The band of the bend of OH bonded to Si (mixed with the Si-O stretch of OH bonded to Si; motion of the slab's own bonds; the lower in wavenumber of 2 such; one mode per cell) at the reacting site before the step Hf-O-H* + SiMe3(NMe2) → Hf-O-SiMe3* + HNMe2 (earlier: HfCl4 binds at O-H and loses Cl as HCl, then H2O replaces the grafted group's Cl with OH, releasing HCl (three times)) on OH-terminated α-cristobalite SiO2(101) with 4.9 single Si-OH groups per nm² (cell covering 1.6 square nanometres) was studied in r2SCAN+rVV10, where its proportion of the band due to the named motion equals 67 %.